{"formula": "ZnBeTe2", "sg": "I-42d", "case": "carriers: holes", "xc": "PBEsol, with the gap widened to HSE06's", "electronic dielectric constant with a scissor shift to the HSE06 band gap": 7.3, "static dielectric constant ε0 with a scissor correction to the HSE06 gap": 9.2}